Computed values

[DFT (r2SCAN)] Sc₂IrAl₈ in P4/mmm, tetragonal: density of states at the Fermi level = 0.30 per eV per atom
[DFT (r2SCAN)] LaCuGeF in P4/nmm, tetragonal: interband ε2 at 3 eV = 10, interband ε2 at 5 eV = 6.2
[r²SCAN+rVV10 shifted to the HSE06 gap] PrHBr2 in R3m: ordinary-ray index of refraction at a wavelength of 589 nm = 2.17, refractive index along the c axis at 589 nm = 2.06
[r²SCAN+rVV10] NaYSn2Br8 in P2/m: enthalpy of formation = -1.39 eV per atom
[r²SCAN shifted to the HSE06 gap] AlAsO₄ in Cmmm, orthorhombic: zero-frequency electronic refractive index = 1.87, electronic part of the relative permittivity (εel) = 3.49, refractive index n (λ = 589 nm) = 1.89, zero-frequency electronic birefringence Δn(0) = 0.089, birefringence at a wavelength of 589 nm = 0.089, Abbe number = 52; vs observed: AlAsO4 (trigonal, P3121): refractive index = 1.596 (at 589.6 nm)
[DFT (r2SCAN)] Th₃Ga₂ in P4/mbm, tetragonal: modulus of the Th atomic spin moment with SO coupling = 0.15 μ_B, total spin mag. moment incl. SO coupling = 1.11 μB per formula unit
[r²SCAN+SOC] CuP₄Se₃I in Cmce, orthorhombic: spin splitting of the valence band = 0.00 meV, valence-band spin-splitting strength αv = 0.00 eV Å, spin-orbit-induced spin splitting in the conduction band = 0.00 meV, conduction-band spin-splitting constant α = 0.00 eV Å
[DFT (r2SCAN)] ZrCrAl₅ in P4/mmm, tetragonal: volume-normalised absorption cross-section of a small spherical particle in water over 400–700 nm = 14 μm²/μm³, volume-normalised absorption cross-section of a small spherical particle in water over 700–1350 nm = 7.3 μm²/μm³
[r²SCAN+rVV10] AuSnSbTe₃ in P2₁/m, monoclinic: formation energy relative to the convex hull = 84 meV atom⁻¹, energy of cohesion = 3.02 eV per atom, ρ = 7.61 g cm⁻³, formation energy per atom including spin-orbit coupling = -0.074 eV per atom
[r²SCAN+rVV10] Rb₄ZnBi₂ in R3̄m, rhombohedral: me* = 0.22 m_0
[DFT (r2SCAN)] YNiSi in I41md: electric field gradient Vzz at Y = -0.59 ×10²¹ V/m², Y quadrupolar asymmetry parameter ηQ = 0.68, electric field gradient Vzz at Ni = 3.83 ×10²¹ V/m², Ni quadrupolar asymmetry parameter ηQ = 0.56, magnitude of the Ni quadrupole coupling constant = 15.0 MHz, highest nuclear quadrupole resonance frequency of nickel = 7.88 MHz
[r²SCAN+SOC] KNaPb₂Br₆ in R3, rhombohedral: spin splitting of the valence band = 12 meV, valence-band spin-splitting strength αv = 0.31 eV Å, spin-orbit-induced spin splitting in the conduction band = 160 meV, conduction-band spin-splitting constant α = 1.1 eV Å